DFT results

Calculations on the reaction O-H* + SiMe2(NMe2)2 → O-SiMe2(NMe2)* + HNMe2 (SiMe2(NMe2)2 = bis(dimethylamino)dimethylsilane) on amorphous HfO2 with 6.7 OH per nm² (1.19 nm² cell, gas at 10 Pa) with transition-state theory on ωB97M-V//r2SCAN+rVV10 (remark: r2SCAN+rVV10 missed its lab check on sticking probabilities; one patch of a glass that a learned potential made; other bonds change too) yield a log10 of the site-normalized net reaction rate in s⁻¹ at 150 °C, with competing channels neglected of 0.8, a log10 of the site-normalized net reaction rate in s⁻¹ at 250 °C, with competing channels neglected of -0.2, a log10 of the site-normalized net reaction rate in s⁻¹ at 350 °C, with competing channels neglected of -1.0 and a log10 of the site-normalized net reaction rate in s⁻¹ at 450 °C, with competing channels neglected of -1.5.